{"formula": "Mn3C", "sg": "I-4, tetragonal", "case": "nonmagnetic calculation", "xc": "r²SCAN", "E_f [eV/atom]": 0.33, "observed": "Mn3C (Pnma): formation enthalpy -3.6 kcal/mol (298 K)"}
{"formula": "CsYMgTe2Se", "sg": "Cmcm, orthorhombic", "xc": "r2SCAN+rVV10", "E_f [eV/atom]": -1.60}